Relaxed structures from a DFT study of these cases:
- MoO2Cl2 adsorbed on a full inhibitor layer of butylphosphonic acid (bound by BuPO3H2 → PC4H10O3* + ½ H2; 4.8 per nm²) on bare Pt(111)
- the reaction [C4H9O3P]H* + MoO2Cl2 → [C4H9O3P]MoO2Cl* + HCl at a full inhibitor layer of butylphosphonic acid (bound by BuPO3H2 → PC4H10O3* + ½ H2; 4.8 per nm²) on bare Pt(111)
- the reaction MoO2Cl2 → MoO2Cl* + Cl* at a full inhibitor layer of butylphosphonic acid (bound by BuPO3H2 → PC4H10O3* + ½ H2; 4.8 per nm²) on bare Pt(111)
- MoO2Cl2 adsorbed on a full inhibitor layer of butylphosphonic acid (bound by BuPO3H2 → PC4H10O3* + ½ H2; 4.8 per nm²), less one molecule per cell, on bare Pt(111)
- the reaction MoO2Cl2 → MoO2Cl* + Cl* at a full inhibitor layer of butylphosphonic acid (bound by BuPO3H2 → PC4H10O3* + ½ H2; 4.8 per nm²), less one molecule per cell, on bare Pt(111)

They can include metastable forms and reference structures, such as a clean host or a free molecule. Learned potentials proposed many of the starting structures, and made any amorphous part.

A slab (C28Cl2H70MoO23P7Pt100), relaxed in r2SCAN+rVV10 with the first 50 atoms held:
231
Lattice="13.878 0 0 -6.939 12.0187 0 0 0 30" pbc="T T F"
Pt 0 1.602 6
Pt 2.776 1.602 6
Pt 5.551 1.602 6
Pt 8.327 1.602 6
Pt 11.102 1.602 6
Pt -1.388 4.006 6
Pt 1.388 4.006 6
Pt 4.163 4.006 6
Pt 6.939 4.006 6
Pt 9.715 4.006 6
Pt -2.776 6.41 6
Pt 0 6.41 6
Pt 2.776 6.41 6
Pt 5.551 6.41 6
Pt 8.327 6.41 6
Pt -4.163 8.814 6
Pt -1.388 8.814 6
Pt 1.388 8.814 6
Pt 4.163 8.814 6
Pt 6.939 8.814 6
Pt -5.551 11.217 6
Pt -2.776 11.217 6
Pt 0 11.217 6
Pt 2.776 11.217 6
Pt 5.551 11.217 6
Pt 1.388 0.801 8.266
Pt 4.163 0.801 8.266
Pt 6.939 0.801 8.266
Pt 9.715 0.801 8.266
Pt 12.49 0.801 8.266
Pt 0 3.205 8.266
Pt 2.776 3.205 8.266
Pt 5.551 3.205 8.266
Pt 8.327 3.205 8.266
Pt 11.102 3.205 8.266
Pt -1.388 5.609 8.266
Pt 1.388 5.609 8.266
Pt 4.163 5.609 8.266
Pt 6.939 5.609 8.266
Pt 9.715 5.609 8.266
Pt -2.776 8.012 8.266
Pt 0 8.012 8.266
Pt 2.776 8.012 8.266
Pt 5.551 8.012 8.266
Pt 8.327 8.012 8.266
Pt -4.163 10.416 8.266
Pt -1.388 10.416 8.266
Pt 1.388 10.416 8.266
Pt 4.163 10.416 8.266
Pt 6.939 10.416 8.266
Pt 0.013 0.03 10.531
Pt 8.314 0.012 10.522
Pt 4.161 2.409 10.521
Pt 6.946 2.39 10.529
Pt 9.695 2.391 10.529
Pt 12.495 2.383 10.529
Pt 0.002 4.806 10.5
Pt 2.787 4.788 10.536
Pt 5.543 4.797 10.522
Pt 8.319 4.817 10.495
Pt 11.089 4.817 10.512
Pt -4.135 7.203 10.538
Pt 1.388 7.217 10.527
Pt 4.178 7.21 10.483
Pt 6.957 7.238 10.53
Pt -2.772 9.619 10.52
Pt 0.015 9.599 10.531
Pt 2.769 9.61 10.511
Pt 5.583 9.617 10.526
Pt 8.321 9.614 10.523
Pt -4.156 12.011 10.524
Pt -1.417 11.995 10.53
Pt 4.168 12.01 10.49
Pt 1.368 2.425 10.576
Pt -1.376 7.187 10.566
Pt -1.462 3.973 12.721
Pt 2.843 6.435 12.719
Pt 4.177 8.819 12.745
Pt 2.78 1.572 12.766
Pt 5.552 1.589 12.764
Pt 11.063 1.586 12.779
Pt 1.361 3.935 12.807
Pt 6.944 4.014 12.774
Pt 9.692 3.991 12.774
Pt -0.055 6.419 12.799
Pt 5.578 6.415 12.777
Pt 8.31 6.399 12.786
Pt -4.18 8.808 12.762
Pt -1.41 8.828 12.779
Pt -5.575 11.213 12.772
Pt -0.008 11.209 12.762
Pt 2.782 11.215 12.761
Pt 5.528 11.217 12.776
Pt 4.194 4.006 12.949
Pt 1.402 8.817 12.939
Pt -0.038 1.557 13.027
Pt 8.302 1.591 12.967
Pt -2.818 6.408 12.988
Pt 6.934 8.821 12.998
Pt -2.793 11.212 12.991
Cl 0.859 5.204 14.825
C 8.188 1.478 15.014
C 4.181 3.844 14.995
C -2.661 6.396 15.042
C 1.593 8.84 14.997
C -3.012 11.075 15.037
C 0.009 1.628 15.091
C 6.963 8.909 15.058
H 0.216 10.48 15.144
H 7.26 0.935 15.227
H 2.996 1.001 15.216
H 4.965 3.119 15.241
H -1.339 3.301 15.201
H 3.214 3.381 15.22
H -3.861 8.178 15.228
H 2.537 9.361 15.196
H -3.866 10.403 15.181
H 9.03 0.85 15.331
H 0.946 2.146 15.323
H -2.726 5.341 15.327
H -1.65 6.751 15.268
H 1.684 7.8 15.323
H 7.786 9.59 15.311
H 5.341 10.322 15.268
H 0.084 0.591 15.441
H 7.414 3.469 15.378
H 7.231 7.902 15.396
H -2.118 10.564 15.403
H 4.873 8.647 15.521
H 11.797 1.769 15.628
H 9.149 3.323 15.604
H 3.654 5.88 15.55
H -0.462 8.936 15.637
C -1.159 2.357 15.733
H 9.205 6.712 15.734
C 5.675 9.373 15.712
C 0.448 9.547 15.684
C 3.676 0.353 15.788
C 8.196 2.799 15.76
H 5.365 5.492 15.766
C -3.704 7.227 15.758
H 4.605 0.922 15.91
C 4.348 5.088 15.854
H -4.84 11.532 16.968
H -0.475 11.687 17.038
C 3.036 0.054 17.145
H -2.153 4.468 17.146
C 0.762 9.924 17.131
C 7.975 2.53 17.247
C -0.912 2.7 17.209
C -3.307 7.547 17.202
H -2.376 8.124 17.206
C 5.841 9.575 17.221
H 1.705 10.48 17.156
H 0.023 3.266 17.289
H 2.999 4.306 17.309
C 4.04 4.65 17.288
H -4.654 9.239 17.318
H 2.024 1.954 17.419
H 6.987 2.075 17.388
H 6.597 10.351 17.399
H 4.067 10.824 17.354
H 4.66 3.778 17.528
H 8.707 1.784 17.579
H 10.866 3.02 17.652
C 11.818 3.557 17.75
O 0.911 6.386 17.738
H 6.214 8.655 17.685
H 0.893 9.029 17.747
H -1.308 10.281 17.69
C -0.349 10.811 17.683
H -3.258 11.406 17.724
H -0.799 1.791 17.81
H -3.103 6.627 17.759
H 3.789 9.149 17.828
H 9.029 4.309 17.936
H 7.279 4.486 17.907
H 8.535 7.736 17.905
C -4.423 8.332 17.888
C 4.512 9.97 17.878
C 2.723 1.31 17.963
C 8.089 3.779 18.122
H 3.629 1.886 18.168
H 3.663 6.609 18.17
C 4.229 5.696 18.388
H 5.279 5.981 18.516
P -0.089 11.418 19.338
Mo 0.465 6.272 19.353
O -6.016 11.847 19.367
O 5.861 0.603 19.451
P 1.988 0.897 19.541
P -1.943 4.096 19.457
O -0.934 7.232 19.482
H 6.424 11.899 19.545
P -4.151 8.853 19.58
P 4.703 10.446 19.587
O 1.343 11.832 19.612
O -0.482 4.587 19.675
O -3.088 9.902 19.73
O 5.399 11.814 19.67
O 10.876 5.116 19.77
H -5.656 10.393 19.842
H 8.754 1.285 19.925
H 6.173 1.449 19.885
P 8.021 3.372 19.867
O 2.115 4.871 19.909
P 3.624 5.039 19.944
H 2.543 11.005 19.99
O 9.085 2.225 20.105
H 1.696 3.044 20.078
O 8.326 9.415 20.078
O 1.333 2.142 20.203
O 4.219 3.635 20.189
H -3.367 6.878 20.156
H 6.457 9.263 20.243
H -1.428 9.978 20.205
O 6.649 2.93 20.287
H 5.219 3.481 20.263
O 5.484 9.321 20.346
O -0.502 10.306 20.35
O 3.37 10.506 20.334
H -3.476 11.515 20.28
O 11.864 2.836 20.394
H 9.447 4.863 20.432
O 3.096 0.389 20.514
H 10.963 2.466 20.451
O -3.978 7.584 20.47
Cl 1.784 7.824 20.512
O 8.513 4.586 20.694
O 4.134 5.933 21.128
H 3.627 6.763 21.207

A slab (C28H70O21P7Pt100), relaxed in r2SCAN+rVV10 with the first 50 atoms held:
226
Lattice="13.878 0 0 -6.939 12.0187 0 0 0 27.5" pbc="T T F"
Pt 0 1.602 6
Pt 2.776 1.602 6
Pt 5.551 1.602 6
Pt 8.327 1.602 6
Pt 11.102 1.602 6
Pt -1.388 4.006 6
Pt 1.388 4.006 6
Pt 4.163 4.006 6
Pt 6.939 4.006 6
Pt 9.715 4.006 6
Pt -2.776 6.41 6
Pt 0 6.41 6
Pt 2.776 6.41 6
Pt 5.551 6.41 6
Pt 8.327 6.41 6
Pt -4.163 8.814 6
Pt -1.388 8.814 6
Pt 1.388 8.814 6
Pt 4.163 8.814 6
Pt 6.939 8.814 6
Pt -5.551 11.217 6
Pt -2.776 11.217 6
Pt 0 11.217 6
Pt 2.776 11.217 6
Pt 5.551 11.217 6
Pt 1.388 0.801 8.266
Pt 4.163 0.801 8.266
Pt 6.939 0.801 8.266
Pt 9.715 0.801 8.266
Pt 12.49 0.801 8.266
Pt 0 3.205 8.266
Pt 2.776 3.205 8.266
Pt 5.551 3.205 8.266
Pt 8.327 3.205 8.266
Pt 11.102 3.205 8.266
Pt -1.388 5.609 8.266
Pt 1.388 5.609 8.266
Pt 4.163 5.609 8.266
Pt 6.939 5.609 8.266
Pt 9.715 5.609 8.266
Pt -2.776 8.012 8.266
Pt 0 8.012 8.266
Pt 2.776 8.012 8.266
Pt 5.551 8.012 8.266
Pt 8.327 8.012 8.266
Pt -4.163 10.416 8.266
Pt -1.388 10.416 8.266
Pt 1.388 10.416 8.266
Pt 4.163 10.416 8.266
Pt 6.939 10.416 8.266
Pt 0.002 0.028 10.534
Pt 8.32 0.016 10.522
Pt 11.103 0 10.495
Pt -1.381 2.399 10.538
Pt 1.372 2.393 10.527
Pt 4.162 2.416 10.516
Pt 6.949 2.398 10.528
Pt 9.7 2.399 10.535
Pt -2.776 4.818 10.527
Pt 0.002 4.805 10.494
Pt 2.791 4.797 10.529
Pt 5.544 4.801 10.527
Pt 8.325 4.814 10.499
Pt -4.142 7.203 10.533
Pt -1.396 7.207 10.521
Pt 1.396 7.218 10.518
Pt 4.172 7.211 10.499
Pt 6.95 7.236 10.533
Pt -2.772 9.629 10.521
Pt 0.024 9.602 10.526
Pt 2.768 9.611 10.522
Pt 5.572 9.619 10.532
Pt 8.318 9.616 10.522
Pt -4.149 12.01 10.528
Pt -1.405 12.004 10.527
Pt 2.765 1.616 12.757
Pt 5.549 1.605 12.754
Pt 11.083 1.61 12.781
Pt -1.399 4.014 12.774
Pt 1.388 4.021 12.767
Pt 6.947 4.025 12.776
Pt 9.722 4.01 12.784
Pt 0.02 6.4 12.759
Pt 2.791 6.408 12.773
Pt 5.562 6.42 12.781
Pt 8.322 6.404 12.779
Pt -4.169 8.815 12.756
Pt -1.382 8.818 12.755
Pt 4.165 8.813 12.757
Pt -5.572 11.235 12.767
Pt 0 11.211 12.757
Pt 2.784 11.215 12.768
Pt 5.533 11.239 12.779
Pt -0.01 1.617 13.012
Pt 8.309 1.604 12.961
Pt 4.178 4.024 12.958
Pt -2.763 6.422 12.969
Pt 1.4 8.795 12.963
Pt 6.934 8.83 12.979
Pt -2.791 11.228 12.981
C 8.153 1.454 15.008
C 4.171 3.812 15.002
C -2.539 6.565 15.022
C 1.502 8.686 15.028
C 6.985 8.92 15.041
C -2.963 11.093 15.035
C 0.05 1.78 15.08
H -1.416 3.361 15.117
H -4.084 8.079 15.111
H 7.207 0.93 15.19
H 2.907 0.953 15.204
H 4.96 3.082 15.21
H 3.21 3.332 15.215
H -1.601 7.106 15.182
H -3.734 10.331 15.197
H 8.973 0.794 15.314
H 0.969 2.343 15.278
H 1.423 7.629 15.298
H 2.504 9.046 15.284
H 7.777 9.641 15.277
H 5.306 10.259 15.295
H 0.452 10.536 15.263
H 7.409 3.442 15.444
H -2.394 5.543 15.378
H 7.311 7.928 15.368
H -2.008 10.687 15.375
H 0.178 0.756 15.451
H 4.917 8.557 15.522
H -0.556 9.112 15.475
H 9.148 3.263 15.641
H 11.857 1.817 15.697
C -1.14 2.473 15.714
H 3.592 5.792 15.677
C -3.691 7.25 15.724
C 5.687 9.316 15.713
C 0.438 9.523 15.692
C 3.619 0.345 15.783
C 8.189 2.75 15.789
H 5.329 5.478 15.775
H 9.351 6.548 15.841
H 4.509 0.968 15.928
C 4.339 5.022 15.902
H -2.587 8.661 16.915
H -4.888 11.46 16.933
H 11.176 4.08 16.998
C -0.852 2.968 17.14
H -0.047 3.71 17.097
C -3.263 7.814 17.082
H -0.19 11.646 17.14
C -3.963 12.015 17.128
C 5.877 9.49 17.224
C 0.624 9.645 17.208
C 7.993 2.425 17.272
C 4.14 4.486 17.324
H 6.998 1.987 17.421
H 3.145 4.031 17.363
H -4.974 9.114 17.395
H 1.663 9.917 17.419
H 6.58 10.311 17.408
H 1.961 1.889 17.455
H 4.854 3.671 17.493
H 4.03 10.615 17.468
H 8.716 1.649 17.551
H -2.678 7.072 17.629
H 6.328 8.586 17.647
H 0.425 8.688 17.702
H -1.348 10.433 17.678
C -0.298 10.737 17.742
H -3.31 11.339 17.688
H -0.496 2.145 17.769
C 11.78 3.597 17.777
C -4.471 8.275 17.889
H 3.883 8.898 17.851
C 4.547 9.765 17.929
C 2.651 1.221 17.982
H 9.097 4.162 17.965
H 8.669 7.466 17.963
H 7.35 4.342 18.085
H 3.556 1.788 18.219
H 11.148 2.831 18.239
C 8.172 3.626 18.195
H 3.594 6.344 18.325
O -0.896 5.969 18.365
C 4.243 5.477 18.482
H 5.263 5.841 18.643
P -1.735 4.919 18.973
O -6.093 11.718 19.318
P -0.016 11.227 19.437
O 10.765 5.374 19.517
O 6 0.449 19.613
P 1.894 0.785 19.553
P -4.139 8.785 19.58
H 6.38 11.69 19.615
O -3.103 9.876 19.659
P 4.738 10.149 19.667
O 1.437 11.531 19.717
H -5.681 10.299 19.837
O 5.364 11.544 19.817
H 8.962 1.063 19.937
P 8.259 3.143 19.929
O 2.211 4.292 19.882
H 6.375 1.291 20.03
O 9.322 1.988 20.018
P 3.65 4.651 19.967
H -3.449 6.674 20.01
H 1.658 2.967 20.08
O 8.339 9.335 20.113
H 2.587 10.653 20.101
O 1.252 2.013 20.204
O 4.473 3.345 20.178
O -0.939 4.205 20.165
H -1.467 9.847 20.205
H -3.54 11.393 20.237
H 5.462 3.303 20.335
H 9.674 4.739 20.277
O 5.586 9.024 20.334
H 6.568 9.06 20.287
O 6.918 2.698 20.444
O -3.848 7.55 20.439
O -0.51 10.07 20.36
O 3.391 10.077 20.386
O 3.007 0.25 20.507
H -1.475 3.594 20.683
O 8.828 4.336 20.719
O 3.997 5.698 21.103
H 3.42 5.64 21.874
